Calculated properties

A neutral Sc-on-Rh antisite (14-fold site) in Sc2VRh5B2 (P4/mbm) (40-atom cell, from the pure elements) was studied in DFT-r2SCAN, where its defect formation energy equals 1.7 eV.
Within DFT-HSE06, gold substituting for tantalum in C40 tantalum disilicide (P6₄22, #181) (11.1% Au doping) is found to have a density of states within about 0.4 eV of the Fermi level of 0.239 states/eV per atom.
Within DFT-HSE06, a neutral Pd-on-Ag antisite in PdAg2GaF6 (P-1) (30-atom cell, from the pure elements) (remark: doubtful: it includes the strain energy of another functional's geometry) is found to have a defect formation energy of 0.7 eV.
Within HISS+SOC, the (110) surface of Ti3MoSi4 (Cmc21) (11.7 Å film) is found to have a density of states within about 0.2 eV of the Fermi level of 0.441 states/eV per atom.
Within DFT-PBEsol, orthorhombic Sr₃Ag₉Zn₂ (Immm, #71) is found to have an energy of formation of -0.2 eV per atom.
The (101) surface plane of tetragonal Ca₄PtAu (P4/mmm, #123) (16.2 Å slab) was studied in DFT-PBEsol, where its density of states within about 0.2 eV of the Fermi level equals 0.402 states/eV per atom.
A neutral palladium-site vacancy in tetragonal SrMgPdSi₂ (I4̄m2, #119) (supercell of 25 atoms) was studied in DFT-r2SCAN, where its mean outward shift of the defect site's first shell of neighbours equals 0.185 Å and its largest shift of a host atom equals 0.200 Å.
Within MACE-MPA-0 (machine-learned potential), phosphorus substituting for selenium (next to 2 Cd, 1 Hg and 1 Zn) in orthorhombic Cd₃Hg₃Zn₂Se₈ (Cmm2, #35) (1 out of 16) is found to have a substitution energy of 1.1 eV.